Computed values

| Formula | Space group | System | Theory | Bader charge of the C atom in charge state 0 [e] |
|---|---|---|---|---|
| inverse spinel zinc orthostannate | P4122 | C replacing Sn | r²SCAN | 2.32 |